Calculated properties

At the r2SCAN level, Zr<sub>4</sub>NiIr [I422, No. 97] shows a density ρ of 8.86 g cm⁻³, a ΔE vs. competing phases of 17 meV per atom, a cohesive energy of 6.27 eV atom⁻¹ and a total DOS at the Fermi energy of 1.20 per eV per atom. According to r2SCAN, K<sub>2</sub>UO<sub>4</sub> [I4/mmm, No. 139] has a density ρ of 5.08 g cm⁻³, a ΔE vs. competing phases of -64 meV per atom and a cohesive energy of 5.50 eV atom⁻¹. At the r2SCAN level, Ti<sub>5</sub>Sn [Cmmm, No. 65] shows a density ρ of 5.48 g cm⁻³, a ΔE vs. competing phases of 39 meV per atom, a cohesive energy of 4.64 eV atom⁻¹ and a total DOS at the Fermi energy of 0.60 per eV per atom. According to r2SCAN+rVV10, LiCaAs [Pnma, No. 62] has a density ρ of 3.34 g cm⁻³, a ΔE vs. competing phases of -98 meV per atom and a cohesive energy of 3.54 eV atom⁻¹.